DFT results

Within LDA, the (001) facet of Ta1 W6 [I4/mmm, no. 139] (11.1 Å thin film) is found to have an electronic DOS in a window of about ±0.2 eV centered on the Fermi energy of 1.014 states/eV per atom.